DFT results

YCu2Sn2 [P4/nmm, no. 129], structure optimized with r2SCAN
functional: LAK
product of bulk resistivity and electron mean free path for current along a, with constant mean free path: 14.9 ×10⁻¹⁶ Ω m²
c-axis ρ₀λ figure of merit in the constant-mean-free-path approximation: 20.3 ×10⁻¹⁶ Ω m²
resistivity scaling figure of merit ρλ (constant-λ approximation, from orientation-averaged σ): 16.3 ×10⁻¹⁶ Ω m²

LuZn3 [Pnma, no. 62], r²SCAN meta-GGA geometry, axes labelled c, a, b from longest to shortest
functional: DFT-PBEsol
product of bulk resistivity and electron mean free path for current along a, with constant mean free path: 15.5 ×10⁻¹⁶ Ω m²
(ρ₀λ)_b, constant mean free path: 12.8 ×10⁻¹⁶ Ω m²
c-axis ρ₀λ figure of merit in the constant-mean-free-path approximation: 23.5 ×10⁻¹⁶ Ω m²
resistivity scaling figure of merit ρλ (constant-λ approximation, from orientation-averaged σ): 16.2 ×10⁻¹⁶ Ω m²

Ga [Cmcm], r2SCAN structure, axes a < c < b
functional: r²SCAN with spin–orbit coupling
remark: the lattice has imaginary phonons at 295 K in one or more functionals
product of bulk resistivity and electron mean free path for current along a, with constant mean free path: 8.36 ×10⁻¹⁶ Ω m²
(ρ₀λ)_b, constant mean free path: 8.20 ×10⁻¹⁶ Ω m²
c-axis ρ₀λ figure of merit in the constant-mean-free-path approximation: 5.65 ×10⁻¹⁶ Ω m²
resistivity scaling figure of merit ρλ (constant-λ approximation, from orientation-averaged σ): 7.17 ×10⁻¹⁶ Ω m²

TiNiSi-type LaPtSn, r²SCAN meta-GGA geometry, axes labelled c, a, b from longest to shortest
functional: r²SCAN with spin–orbit coupling
product of bulk resistivity and electron mean free path for current along a, with constant mean free path: 34.5 ×10⁻¹⁶ Ω m²
(ρ₀λ)_b, constant mean free path: 13.2 ×10⁻¹⁶ Ω m²
c-axis ρ₀λ figure of merit in the constant-mean-free-path approximation: 33.9 ×10⁻¹⁶ Ω m²
resistivity scaling figure of merit ρλ (constant-λ approximation, from orientation-averaged σ): 22.4 ×10⁻¹⁶ Ω m²

ZrRhSn [P-62c, no. 190], structure optimized with r2SCAN
functional: hybrid DFT (HSE06)
product of bulk resistivity and electron mean free path for current along a, with constant mean free path: 102 ×10⁻¹⁶ Ω m²
c-axis ρ₀λ figure of merit in the constant-mean-free-path approximation: 15.7 ×10⁻¹⁶ Ω m²
resistivity scaling figure of merit ρλ (constant-λ approximation, from orientation-averaged σ): 36.0 ×10⁻¹⁶ Ω m²

NbGa3 [I4/mmm, no. 139], structure optimized with r2SCAN
functional: LAK
product of bulk resistivity and electron mean free path for current along a, with constant mean free path: 64.6 ×10⁻¹⁶ Ω m²
c-axis ρ₀λ figure of merit in the constant-mean-free-path approximation: 45.3 ×10⁻¹⁶ Ω m²
resistivity scaling figure of merit ρλ (constant-λ approximation, from orientation-averaged σ): 56.6 ×10⁻¹⁶ Ω m²

ScAu2 [I4/mmm, no. 139], structure optimized with r2SCAN
functional: DFT-PBEsol
product of bulk resistivity and electron mean free path for current along a, with constant mean free path: 15.8 ×10⁻¹⁶ Ω m²
c-axis ρ₀λ figure of merit in the constant-mean-free-path approximation: 16.7 ×10⁻¹⁶ Ω m²
resistivity scaling figure of merit ρλ (constant-λ approximation, from orientation-averaged σ): 16.1 ×10⁻¹⁶ Ω m²

cubic dititanium carbide, structure optimized with r2SCAN
functional: DFT-PBEsol
ρλ at constant λ: 22.7 ×10⁻¹⁶ Ω m²

Al2Ti [Cmmm, no. 65], r2SCAN-optimized geometry with lattice parameters a < c < b
functional: DFT-PBEsol
product of bulk resistivity and electron mean free path for current along a, with constant mean free path: 14.4 ×10⁻¹⁶ Ω m²
(ρ₀λ)_b, constant mean free path: 20.2 ×10⁻¹⁶ Ω m²
c-axis ρ₀λ figure of merit in the constant-mean-free-path approximation: 24.1 ×10⁻¹⁶ Ω m²
resistivity scaling figure of merit ρλ (constant-λ approximation, from orientation-averaged σ): 18.7 ×10⁻¹⁶ Ω m²

CsCl-type ScPt, structure optimized with r2SCAN
functional: LAK
remark: the lattice has imaginary phonons at 295 K in one or more functionals
ρλ at constant λ: 7.47 ×10⁻¹⁶ Ω m²

Nb3Al2C [P4132], r2SCAN structure
functional: LAK
ρλ at constant λ: 33.9 ×10⁻¹⁶ Ω m²

IrSn4 [Ccce], r2SCAN structure, axes c < a < b
functional: DFT (r2SCAN)
product of bulk resistivity and electron mean free path for current along a, with constant mean free path: 17.6 ×10⁻¹⁶ Ω m²
(ρ₀λ)_b, constant mean free path: 24.0 ×10⁻¹⁶ Ω m²
c-axis ρ₀λ figure of merit in the constant-mean-free-path approximation: 18.2 ×10⁻¹⁶ Ω m²
resistivity scaling figure of merit ρλ (constant-λ approximation, from orientation-averaged σ): 19.5 ×10⁻¹⁶ Ω m²

CaAuAl [Pnma, no. 62], r²SCAN meta-GGA geometry, axes labelled c, a, b from longest to shortest
functional: DFT (r2SCAN)
product of bulk resistivity and electron mean free path for current along a, with constant mean free path: 26.2 ×10⁻¹⁶ Ω m²
(ρ₀λ)_b, constant mean free path: 16.7 ×10⁻¹⁶ Ω m²
c-axis ρ₀λ figure of merit in the constant-mean-free-path approximation: 19.7 ×10⁻¹⁶ Ω m²
resistivity scaling figure of merit ρλ (constant-λ approximation, from orientation-averaged σ): 20.1 ×10⁻¹⁶ Ω m²

NiAs2 [Pbca], r2SCAN structure, axes a < b < c
functional: hybrid DFT (HSE06)
product of bulk resistivity and electron mean free path for current along a, with constant mean free path: 80.3 ×10⁻¹⁶ Ω m²
(ρ₀λ)_b, constant mean free path: 70.8 ×10⁻¹⁶ Ω m²
c-axis ρ₀λ figure of merit in the constant-mean-free-path approximation: 57.9 ×10⁻¹⁶ Ω m²
resistivity scaling figure of merit ρλ (constant-λ approximation, from orientation-averaged σ): 68.4 ×10⁻¹⁶ Ω m²

LiB [P63/mmc]
functional: DFT (r2SCAN)
remark: not checked against measurements; the lattice has imaginary phonons at 295 K in one or more functionals
product of bulk resistivity and electron mean free path for current along a, with constant mean free path: 61.9 ×10⁻¹⁶ Ω m²
c-axis ρ₀λ figure of merit in the constant-mean-free-path approximation: 7.21 ×10⁻¹⁶ Ω m²
orientation-averaged ρ₀λ figure of merit in the constant-mean-free-path approximation: 17.5 ×10⁻¹⁶ Ω m²

hexagonal tungsten carbide [P-6m2, no. 187], structure optimized with r2SCAN
functional: r²SCAN with spin–orbit coupling
product of bulk resistivity and electron mean free path for current along a, with constant mean free path: 30.4 ×10⁻¹⁶ Ω m²
c-axis ρ₀λ figure of merit in the constant-mean-free-path approximation: 34.3 ×10⁻¹⁶ Ω m²
resistivity scaling figure of merit ρλ (constant-λ approximation, from orientation-averaged σ): 31.6 ×10⁻¹⁶ Ω m²

ScRe2 [P63/mmc, no. 194], structure optimized with r2SCAN
functional: hybrid DFT (HSE06)
product of bulk resistivity and electron mean free path for current along a, with constant mean free path: 15.4 ×10⁻¹⁶ Ω m²
c-axis ρ₀λ figure of merit in the constant-mean-free-path approximation: 10.7 ×10⁻¹⁶ Ω m²
resistivity scaling figure of merit ρλ (constant-λ approximation, from orientation-averaged σ): 13.4 ×10⁻¹⁶ Ω m²

rock-salt lanthanum antimonide [Fm-3m, no. 225], structure optimized with r2SCAN
functional: LAK
remark: without dispersion, so weakly bound layers or chains may lie too far apart; its Fermi surface is small, so slight doping could change this greatly
ρλ at constant λ: 302 ×10⁻¹⁶ Ω m²

AlB2-type vanadium diboride
functional: r²SCAN with spin–orbit coupling
remark: not checked against measurements
product of bulk resistivity and electron mean free path for current along a, with constant mean free path: 7.96 ×10⁻¹⁶ Ω m²
c-axis ρ₀λ figure of merit in the constant-mean-free-path approximation: 6.17 ×10⁻¹⁶ Ω m²
orientation-averaged ρ₀λ figure of merit in the constant-mean-free-path approximation: 7.26 ×10⁻¹⁶ Ω m²

Ti2InN [P63/mmc, no. 194], structure optimized with r2SCAN
functional: r²SCAN with spin–orbit coupling
product of bulk resistivity and electron mean free path for current along a, with constant mean free path: 18.5 ×10⁻¹⁶ Ω m²
c-axis ρ₀λ figure of merit in the constant-mean-free-path approximation: 14.6 ×10⁻¹⁶ Ω m²
resistivity scaling figure of merit ρλ (constant-λ approximation, from orientation-averaged σ): 17.0 ×10⁻¹⁶ Ω m²

B2 ScCu
functional: r²SCAN with spin–orbit coupling
remark: not checked against measurements
ρλ at constant λ: 9.34 ×10⁻¹⁶ Ω m²

In (indium) [I4/mmm, no. 139], structure optimized with r2SCAN
functional: r²SCAN with spin–orbit coupling
product of bulk resistivity and electron mean free path for current along a, with constant mean free path: 7.66 ×10⁻¹⁶ Ω m²
c-axis ρ₀λ figure of merit in the constant-mean-free-path approximation: 7.18 ×10⁻¹⁶ Ω m²
resistivity scaling figure of merit ρλ (constant-λ approximation, from orientation-averaged σ): 7.49 ×10⁻¹⁶ Ω m²

HgCd2 [I4/mmm], r2SCAN structure
functional: DFT-PBEsol
product of bulk resistivity and electron mean free path for current along a, with constant mean free path: 10.8 ×10⁻¹⁶ Ω m²
c-axis ρ₀λ figure of merit in the constant-mean-free-path approximation: 10.3 ×10⁻¹⁶ Ω m²
resistivity scaling figure of merit ρλ (constant-λ approximation, from orientation-averaged σ): 10.6 ×10⁻¹⁶ Ω m²

LiNi2Si [Fm-3m, no. 225]
functional: DFT (r2SCAN)
remark: not checked against measurements
ρλ at constant λ: 6.31 ×10⁻¹⁶ Ω m²